1. InAlSiO4 (P6_3): a calculation of effective masses (r²SCAN on HSE06's structure, without spin-orbit coupling) average hole effective mass (r2SCAN) 3.81 mₑ, electron effective mass for density of states calculations 1.41 mₑ, lightest principal electron mass 0.66 mₑ, maximum directional electron effective mass 0.73 mₑ, energy separation to the next conduction band at the CBM 1.52 eV, m*_DOS,h 9.22 mₑ
2. ordered In0.5Ga0.5N (P3m1): a calculation of effective masses (r²SCAN on HSE06's structure, without spin-orbit coupling) average hole effective mass (r2SCAN) 1.36 mₑ, electron effective mass for density of states calculations 0.09 mₑ, lightest principal electron mass 0.10 mₑ, maximum directional electron effective mass 0.10 mₑ, energy separation to the next conduction band at the CBM 3.10 eV, m*_DOS,h 2.26 mₑ
3. CaIn2O4 (Fd-3m): a calculation of effective masses (r²SCAN on HSE06's structure, without spin-orbit coupling) average hole effective mass (r2SCAN) 3.31 mₑ, electron effective mass for density of states calculations 0.32 mₑ, lightest principal electron mass 0.32 mₑ, maximum directional electron effective mass 0.32 mₑ, energy separation to the next conduction band at the CBM 3.51 eV, m*_DOS,h 9.21 mₑ
4. CaBe2P2 (P-3m1): a calculation of effective masses (r²SCAN on HSE06's structure, without spin-orbit coupling) average hole effective mass (r2SCAN) 0.35 mₑ, electron effective mass for density of states calculations 2.73 mₑ, lightest principal electron mass 0.31 mₑ, maximum directional electron effective mass 6.44 mₑ, energy separation to the next conduction band at the CBM 2.59 eV, m*_DOS,h 0.67 mₑ